DFT results

compound; system; theory; remark; result
one B guest atom on free-standing monolayer 1H-WS2 with a top-and-bottom pair of V_S (closest possible); -; r2SCAN+rVV10; "bonds of the sheet break open; only between two bound sites, not for getting free; leaving the opening costs more"; ZPE correction to the sheet-crossing activation energy from the adsorbed state -0.01 eV
aluminum on the gallium site near the interface of a-Al2O3 on a-InGaZnO4; 0.4 Å into the amorphous InGaZnO4 from interface 1, at a site bonded to 4 O; HISS; "one site in one model; shallow levels aren't counted"; q for E_VBM ≤ EF ≤ E_CBM in a-InGaZnO4 0.00 e
amorphous Ga-Zn oxide (Ga:Zn = 5:1); "Ga atom (neighbours O at 1.87, 1.94, 1.95 and 1.97 Å; H at 1.74 Å; nearest metal Ga at 2.94 Å; 1.74 Å from the defect) at an O vacancy holding one H (charge +1; as H on metal; the missing O was bonded to 3 Ga; nearest metals Ga at 1.8 Å, Ga at 1.8 Å, Ga at 2.0 Å, Zn at 2.9 Å and Ga at 3.0 Å)"; LAK ΔSCF on r2SCAN geometries; "not checked against measurements; a learned potential made the glass; without the cell's charged background, about 0.2 eV higher per unit of positive charge"; ΔEB(Ga 2p) with respect to the pristine-film Ga average 0.11 eV
alpha-quartz silica; defect pair of carbon replacing oxygen and gallium replacing silicon (C_O–Ga_Si), in its lowest form at each charge; DD-r2SCAN; "the pair may not be bound; the supercell may bias an open shell's anisotropy; depends on the cell's size; not checked against measurements"; "formation energy shift per percent of tensile biaxial (001) strain, q = -2, at EF = EV -49 meV/%; dE_f/dε for uniaxial stress ∥ [100] (ε > 0 in tension, q = -2, EF = E_VBM, min. over orientations) -102 meV/%; upper limit over orientations of the formation energy vs. tensile strain slope, uniaxial stress along [100], charge -2, Fermi energy at the valence band edge 53 meV/%"
the reaction RhH(PF3)4* → Rh(PF3)4* + H* on Rh(111) precovered with 1.9 PF3 per nm²; 1.57 nm² cell; rev-vdW-DF2; this method missed its lab check on clean surfaces' barriers; "Ea from the adsorbed reactant 0.11 eV; transition-state energy relative to the gas-phase reactant -1.79 eV"
O vacancy near the interface of amorphous SiO2 on single-layer MoS2; 8.0 Å into the amorphous SiO2 from interface 1, total charge 0, reaction: Si-Si + a free H atom → Si• + H-Si, or a bridge of H; RPBE; "one path at one site in one model; may include a change elsewhere in the stack; not checked against measurements"; "transition-state energy with respect to the separated neutral site and free H atom 0.29 eV; final-state energy vs. neutral site plus a gas-phase H atom -1.74 eV"
Br-covered GaAs(110) at a coverage of 3.0 Br atoms/nm², starting from the clean surface; 1.35 nm² cell; rev-vdW-DF2//r2SCAN+rVV10; "a rebuilt layer, which a real surface needn't reach; r2SCAN+rVV10 missed its lab check on level shifts"; ΔE_vac vs. the unmodified surface (referenced to the potential deep in the slab) 0.74 eV
hydroxylated h-La2O3(0001) with 10.0 OH nm⁻²; "Cl atom (in ClF, which has no bond to the surface; bonded to F; accepting an H bond from O) of reacted ClF3 (split into ClF2 (on La) and F (on La)), coverage 0.83 per nm²"; HSE06 ΔSCF on r2SCAN+rVV10 geometries; "not checked against measurements; one of several forms of this termination; the surface is metastable, as it has a lower form; other products may be lower; a little less sure, as it converged slowly"; Cl 2p3/2 CLS relative to Cl coordinated to 3 F in an isolated ClF3 molecule -8.05 eV